compound & space group & theory & remark & result \\
\hline
WAs2O7 & P21 & r2SCAN+U & - & mass that the first step gives off as O2 3.6 % \\
BaAuC$_{4}$ & P6/mmm & r2SCAN+rVV10 & - & density 6.46 g/cm³; energy above competing phases -11 meV/atom; cohesive energy 6.44 eV/atom; states at Fermi level 0.31 per eV per atom \\
(201) Ba$_{2}$Ca$_{3}$O(O$_{2}$)$_{4}$ surface & C2 & r²SCAN & - & ionization energy 4.4 eV \\
(102) MgPt$_{2}$Sn$_{3}$ surface & I$\bar{4}$2d & GGA-PBEsol & - & work function 4.4 eV \\
GaTa$_{3}$Se$_{6}$ & P6$_{3}$22 & r²SCAN & - & formation energy -0.8 eV/atom \\
CsThAgPo$_{3}$ & Cmcm & HSE06 & - & calculated least direct gap 1.60 eV; calculated band gap with spin-orbit coupling 0.90 eV \\
In$_{2}$Ga$_{7}$AlAs$_{10}$ & P1 & r2SCAN+rVV10 & - & volume 24 Å³/atom \\
(211) Pu2C3-type La$_{2}$C$_{3}$ surface & - & PET-MAD, on structures that it relaxed and DFT didn't & on the La side of (211), next to C and La & barrier to splitting adsorbed N2 by a learned potential, which relaxed the structures 0.65 eV; energy of N2's fragments side by side by a learned potential, which relaxed the structures -3.01 eV \\